We ran PET-OMat-S (machine-learned potential) on Co₂WGe₂ (I4/mmm, no. 139) and found that its frequency of the lowest Γ-point optical mode (negative values denote imaginary frequencies) is 71.52 cm-1. When Mo₃Rh₄Ni (Cmm2, no. 35) is calculated with PET-OMat-S (machine-learned potential), the frequency of the lowest Γ-point optical mode (negative values denote imaginary frequencies) is 92.73 cm-1. When V5Pd2 (I4/mmm) is calculated with PET-OMat-S (machine-learned potential), the frequency of the lowest Γ-point optical mode (negative values denote imaginary frequencies) is 69.69 cm-1. When SrCaZr₂O₆ (I4̄2m, no. 121) is calculated with MACE-MPA-0 (machine-learned potential), the frequency of the lowest Γ-point optical mode (negative values denote imaginary frequencies) is -134.9 cm-1. When IrGa₂ (C2/m, no. 12) is calculated with MACE-MPA-0 (machine-learned potential), the frequency of the lowest Γ-point optical mode (negative values denote imaginary frequencies) is 76.71 cm-1. We ran PET-MAD-S 1.6 (machine-learned potential) on V2PdCuS4 (P312) and found that its frequency of the lowest Γ-point optical mode (negative values denote imaginary frequencies) is -47.20 cm-1. We ran PET-MAD-S 1.6 (machine-learned potential) on K₄AuI₂Cl (P1̄, no. 2) and found that its frequency of the lowest Γ-point optical mode (negative values denote imaginary frequencies) is 25.63 cm-1. We ran PET-MAD-S 1.6 (machine-learned potential) on Sn7C6Si (R3m) and found that its frequency of the lowest Γ-point optical mode (negative values denote imaginary frequencies) is -260.2 cm-1. When ZrWSn2S8 (C2/m) is calculated with PET-OMAD-S (machine-learned potential), the frequency of the lowest Γ-point optical mode (negative values denote imaginary frequencies) is 25.14 cm-1. We ran MACE-MPA-0 (machine-learned potential) on CoNiAl₆ (P6̄m2, no. 187) and found that its frequency of the lowest Γ-point optical mode (negative values denote imaginary frequencies) is 103.1 cm-1. We ran r2SCAN meta-GGA on ScAsSb (P4/nmm, no. 129) and found that its frequency of the lowest Γ-point optical mode (negative values denote imaginary frequencies) is -54.70 cm-1. We ran PET-OMat-S (machine-learned potential) on BaPdO₃ (P6₃/mmc, no. 194) and found that its frequency of the lowest Γ-point optical mode (negative values denote imaginary frequencies) is -57.03 cm-1. We ran MACE-MPA-0 (machine-learned potential) on TiCuSiP (P4/nmm, no. 129) and found that its frequency of the lowest Γ-point optical mode (negative values denote imaginary frequencies) is 99.90 cm-1. When BaBF₅ (Pmn2₁, no. 31) is calculated with SevenNet-0 (machine-learned potential), the frequency of the lowest Γ-point optical mode (negative values denote imaginary frequencies) is 23.96 cm-1. When Nb5W4Co (P4/mmm) is calculated with SevenNet-l3i5 (machine-learned potential), the frequency of the lowest Γ-point optical mode (negative values denote imaginary frequencies) is 41.06 cm-1. When LaPb₂TaO₆ (I4/m, no. 87) is calculated with r2SCAN meta-GGA, the frequency of the lowest Γ-point optical mode (negative values denote imaginary frequencies) is -135.9 cm-1. When TiWS₃Se (P3m1, no. 156) is calculated with rVV10, the frequency of the lowest Γ-point optical mode (negative values denote imaginary frequencies) is 15.42 cm-1. We ran PET-OMat-S (machine-learned potential) on Sr₂Rh₂Ru (Immm, no. 71) and found that its frequency of the lowest Γ-point optical mode (negative values denote imaginary frequencies) is 82.37 cm-1. We ran r2SCAN meta-GGA on WPd₁₂ (Im3̄, no. 204) and found that its frequency of the lowest Γ-point optical mode (negative values denote imaginary frequencies) is 78.96 cm-1. We ran MACE-MPA-0 (machine-learned potential) on TiIr₄In₃ (I4/mmm, no. 139) and found that its frequency of the lowest Γ-point optical mode (negative values denote imaginary frequencies) is 61.67 cm-1. When LaTa2Sn2 (I4/mmm) is calculated with PET-OMAD-S (machine-learned potential), the frequency of the lowest Γ-point optical mode (negative values denote imaginary frequencies) is 92.54 cm-1. When Mn2Al2Si (P-3m1) is calculated with DFT (PBEsol), the frequency of the lowest Γ-point optical mode (negative values denote imaginary frequencies) is -62.56 cm-1. We ran MACE-MPA-0 (machine-learned potential) on PtCoNiSi6 (Imm2) and found that its frequency of the lowest Γ-point optical mode (negative values denote imaginary frequencies) is 77.27 cm-1. We ran SevenNet-0 (machine-learned potential) on Y₆Sc₂CN (P4/mmm, no. 123) and found that its frequency of the lowest Γ-point optical mode (negative values denote imaginary frequencies) is -52.48 cm-1.